Computed values

According to DFT-LDA, NiAs-type NiBi [P63/mmc] (+1% uniaxial strain along [0001]) has a lowest zone-centre optic mode frequency (negative when imaginary) of 97.53 cm⁻¹.